First-principles data

crystal	case	method	remark	relaxed C-H bond length, charge 0 [Å]	harmonic wavenumber of the C-H stretching vibration for charge state 0 [cm^-1]	anharmonic C-H stretch LVM frequency, charge state 0 [cm^-1]	harmonic C–deuterium stretch wavenumber, q = 0 [cm^-1]	C-D local vibrational mode (LVM) frequency with anharmonic correction, charge state 0 [cm^-1]
a C dangling bond (backed by three Si, a C adatom on the hollow site) with added H near the interface of SiO2 on the polar faces of 4H-SiC (model 3)	0.4 Å into the amorphous SiO2 from interface 1, the Si face, (0001), of 4H-SiC against SiO2	r²SCAN	one site in one model; this method missed its lab check	1.085	3165	3050	2324	2261